First-principles data

r²SCAN+rVV10 run on Na5CaSnSb (space group P-6m2) finished: enthalpy of formation = -0.46 eV atom⁻¹
DFT-r2SCAN run on tetragonal Ba2RhO4 (space group #139) finished: enthalpy of formation = -2.15 eV atom⁻¹
DFT-r2SCAN run on LaBeAlSi2 (space group P3m1) finished: enthalpy of formation = -0.32 eV atom⁻¹
DFT-r2SCAN run on SrAl6Si4 (space group R-3c) finished: enthalpy of formation = 0.12 eV atom⁻¹
DFT-r2SCAN run on hexagonal HfTe (space group #187) finished: enthalpy of formation = -0.77 eV atom⁻¹
DFT-r2SCAN run on trigonal Rh2Al2Si (space group #164) finished: enthalpy of formation = -0.84 eV atom⁻¹
DFT (LDA) run on tetragonal LaIrSi3 (space group #107) finished: enthalpy of formation = -0.91 eV atom⁻¹
DFT-r2SCAN run on baddeleyite-type hafnia finished: enthalpy of formation = -3.80 eV atom⁻¹; vs experiment: formation enthalpy = -1113 kJ/mol (monoclinic, 298 K)
r²SCAN+rVV10 run on orthorhombic Pb2SICl (space group #62) finished: enthalpy of formation = -0.90 eV atom⁻¹
DFT-r2SCAN run on orthorhombic La3GeN (space group #62) finished: enthalpy of formation = -1.05 eV atom⁻¹
DFT-r2SCAN run on PaN (space group Fm-3m) finished: enthalpy of formation = -1.78 eV atom⁻¹
DFT-r2SCAN run on orthorhombic NdTiTaO6 (space group #26) finished: enthalpy of formation = -3.45 eV atom⁻¹
rev-vdW-DF2 run on Sr2CuO3 (space group Immm) finished: enthalpy of formation = -2.27 eV atom⁻¹
DFT-r2SCAN run on SrGa2Al2 (space group I4/mmm) finished: enthalpy of formation = -0.43 eV atom⁻¹
DFT-PBEsol run on hexagonal TiMoNi6 (space group #187) finished: enthalpy of formation = -0.29 eV atom⁻¹
DFT-PBEsol run on Li2SO4 (space group Fddd) finished: enthalpy of formation = -1.94 eV atom⁻¹; vs experiment: Li2SO4 (β, P21/c): formation enthalpy = -343.33 kcal/mol
DFT-r2SCAN run on tetragonal Ru2AuAl3 (space group #123) finished: enthalpy of formation = -0.69 eV atom⁻¹
r²SCAN+rVV10 run on trigonal Li4ZnSi3 (space group #156) finished: enthalpy of formation = -0.16 eV atom⁻¹
HSE06+D3 run on monoclinic CuTe2Br (space group #14) finished: enthalpy of formation = -0.23 eV atom⁻¹
DFT-r2SCAN run on InPb2Bi (space group R-3m) finished: enthalpy of formation = 0.08 eV atom⁻¹
DFT-r2SCAN run on monoclinic Tl2Pd5Se4S2 (space group #12) finished: enthalpy of formation = -0.39 eV atom⁻¹
r²SCAN+rVV10 run on monoclinic RbAgCdS2 (space group #14) finished: enthalpy of formation = -0.81 eV atom⁻¹
DFT-r2SCAN run on tetragonal ordered AlSb0.4As0.6 (space group #119) finished: enthalpy of formation = -0.45 eV atom⁻¹
DFT-r2SCAN run on tetragonal RaCaPb2F8 (space group #123) finished: enthalpy of formation = -3.32 eV atom⁻¹